Simulation summary

According to r2SCAN (VASP, on a learned potential's structure, coarse mesh), a Σ13(320) grain boundary in Cu has a grain boundary excess energy of 0.827 J/m2.
According to r2SCAN, a Σ3 (110) twist boundary in molybdenum has a grain boundary excess energy of 0.7 J/m2 and an excess volume per unit grain boundary area of 0.0591 Å.
According to r2SCAN, a (20-21) grain boundary in Ru has a grain boundary excess energy of 1.01 J/m2, an excess volume per unit grain boundary area of 0.103 Å and an area-specific resistance (ASR) of 0.479 fΩ m².